Within DFT-r2SCAN, Sr3CaO4 (Pm-3m) is found to have a highest zone-centre line's slope with pressure of 2.97 cm⁻¹ per GPa, a highest zone-centre line's Grüneisen parameter of 0.84, a least Grüneisen parameter of a zone-centre line above 50 cm⁻¹ of -0.07, a bulk modulus under hydrostatic pressure of 98 GPa and a highest vibration at Γ, without the longitudinal shift of 348 cm⁻¹.
Within r2SCAN+rVV10, Hf2Te (P4/nmm) is found to have a highest zone-centre line's slope with pressure of 2.75 cm⁻¹ per GPa, a highest zone-centre line's Grüneisen parameter of 0.63, a highest Raman-active line's slope with pressure of 2.75 cm⁻¹ per GPa, a least Grüneisen parameter of a zone-centre line above 50 cm⁻¹ of -0.78, a bulk modulus under hydrostatic pressure of 39 GPa and a highest vibration at Γ, without the longitudinal shift of 168 cm⁻¹.